According to EAM (force field), Ni3Pd (I4/mmm) has a compression modulus of 157 GPa.